HSE06 gives CsCuAs (cesium copper arsenide) (space group C2/m, monoclinic) (-0.5% biaxial strain in the (100) plane) (remark: doubtful: the k-mesh, or the interpolation on it, may be too coarse) an energy relative to the unstrained cell of 0.352 meV/atom and a mean in-plane stress, positive in tension of -0.330 GPa. PET-OMAD-S (machine-learned potential) predicts that the Pd-Cu compound PdCu₈ (space group I4/mmm, tetragonal) (+1.2% uniaxial strain along [001]) has an energy relative to the unstrained cell of 0.415 meV/atom and a uniaxial stress, positive in tension of 0.970 GPa. PET-MAD-S 1.6 (machine-learned potential) predicts that Sc3InAlN5 (space group R3m) (+1.5% biaxial strain in the (10-10) plane) has an energy relative to the unstrained cell of 6.650 meV/atom and a mean in-plane stress, positive in tension of 6.278 GPa. PBEsol gives Fe₂Si (iron silicide) (space group P3̄m1, trigonal) (+0.5% biaxial strain in the (0001) plane) an energy relative to the unstrained cell of 0.822 meV/atom and a mean in-plane stress, positive in tension of 2.710 GPa. LDA predicts that InBr (indium bromide) (space group Cmcm, orthorhombic) (-1.5% biaxial strain in the (010) plane) has an energy relative to the unstrained cell of 2.078 meV/atom and a mean in-plane stress, positive in tension of -0.778 GPa. r²SCAN predicts that 10H-SZn (+0.75% shear strain between [11-20] and [1-100]) has an energy relative to the unstrained cell of 0.105 meV/atom and a shear stress of 0.259 GPa. PET-OMAD-S (machine-learned potential) predicts that STe₅Zr₄ (space group C2/m, monoclinic) (+1.5% biaxial strain in the (010) plane) has an energy relative to the unstrained cell of 3.903 meV/atom and a mean in-plane stress, positive in tension of 1.536 GPa. SevenNet-0 (machine-learned potential) gives KPbTa2O6 (space group Fm-3m) (+2% uniaxial strain along [110], other dimensions held) an energy relative to the unstrained cell of 4.749 meV/atom and a uniaxial stress, positive in tension of 5.609 GPa. PET-OMat-S (machine-learned potential) gives the Ba-Ga-Sn compound Ba₅Ga₅Sn (space group P6̄m2, hexagonal) (+1.2% biaxial strain in the (0001) plane) an energy relative to the unstrained cell of 1.656 meV/atom and a mean in-plane stress, positive in tension of 0.646 GPa. PET-OMat-S+D3(BJ) (machine-learned potential) gives Ba₄BiI₅ (barium bismuth iodide) (space group Immm, orthorhombic) (+3.38% shear strain between [010] and [001]) an energy relative to the unstrained cell of 0.693 meV/atom and a shear stress of 0.129 GPa. PBEsol gives WTiSn₂Se₈ (tungsten titanium tin selenide) (space group C2/m, monoclinic) (-1% biaxial strain in the (001) plane) an energy relative to the unstrained cell of 1.056 meV/atom and a mean in-plane stress, positive in tension of -0.643 GPa. PET-MAD-S 1.6 (machine-learned potential) predicts that Cr5B3 (space group I4/mcm) (+3.38% shear strain between [001] and [100]) has an energy relative to the unstrained cell of 6.435 meV/atom and a shear stress of 6.797 GPa. SevenNet-l3i5 (machine-learned potential) gives Cs₃KRb₂O₆ (cesium potassium rubidium oxide) (space group Imm2, orthorhombic) (+2.4% biaxial strain in the (001) plane, other dimensions held) an energy relative to the unstrained cell of 4.244 meV/atom and a mean in-plane stress, positive in tension of 1.060 GPa. PET-OMat-S (machine-learned potential) predicts that the Ru-Ag-Cu compound RuAgCu₂ (space group P2/m, monoclinic) (+2.4% biaxial strain in the (001) plane) has an energy relative to the unstrained cell of 14.80 meV/atom and a mean in-plane stress, positive in tension of 6.693 GPa. EAM (force field) predicts that L10 CoPt (+1% uniaxial strain along [001]) has an energy relative to the unstrained cell of 0.358 meV/atom and a uniaxial stress, positive in tension of 0.913 GPa. SevenNet-l3i5 (machine-learned potential) gives Co₆Ta₇ μ phase (+1% biaxial strain in the (0001) plane, other dimensions held) an energy relative to the unstrained cell of 4.437 meV/atom and a mean in-plane stress, positive in tension of 4.811 GPa. CHGNet 0.3.0+D3(BJ) (machine-learned potential) predicts that MgSSeZn (space group R3m, rhombohedral) (+2% biaxial strain in the (10-10) plane) has an energy relative to the unstrained cell of 2.365 meV/atom and a mean in-plane stress, positive in tension of 0.878 GPa. SevenNet-0 (machine-learned potential) gives Mg₃Pb₃SSe₅ (space group P3m1, trigonal) (+1.5% shear strain between [0001] and [1-100]) an energy relative to the unstrained cell of 0.543 meV/atom and a shear stress of 0.471 GPa. BLYP gives SnO2 (space group Fd-3m) (-3.6% uniaxial strain along [110], other dimensions held) an energy relative to the unstrained cell of 10.02 meV/atom and a uniaxial stress, positive in tension of -5.657 GPa. PBEsol gives HfVMo₂N₄ (hafnium vanadium molybdenum nitride) (space group P3m1, trigonal) (+0.5% biaxial strain in the (0001) plane) an energy relative to the unstrained cell of 0.906 meV/atom and a mean in-plane stress, positive in tension of 3.032 GPa. non-SCC DFTB (tight binding) predicts that O₂Si (space group P2₁/c, monoclinic) (-1.5% biaxial strain in the (100) plane) has an energy relative to the unstrained cell of 0.537 meV/atom and a mean in-plane stress, positive in tension of -0.503 GPa. PET-OMat-S+D3(BJ) (machine-learned potential) gives C₃H₅N₉ (space group P1̄, triclinic) (+1% biaxial strain in the (001) plane) an energy relative to the unstrained cell of 0.367 meV/atom and a mean in-plane stress, positive in tension of 0.434 GPa. SevenNet-0 (machine-learned potential) predicts that BiSbSc₈Te₆ (space group Fmm2, orthorhombic) (+1% uniaxial strain along [010]) has an energy relative to the unstrained cell of 0.471 meV/atom and a uniaxial stress, positive in tension of 0.588 GPa. PET-MAD-S 1.6 (machine-learned potential) predicts that W₃TaB₄ (tungsten tantalum boride) (space group Amm2, orthorhombic) (+1% biaxial strain in the (100) plane) has an energy relative to the unstrained cell of 3.120 meV/atom and a mean in-plane stress, positive in tension of 4.821 GPa.